Computed values

[DFT (r2SCAN)] Sc3Au4 (I4/mmm): bulk modulus B = 109 GPa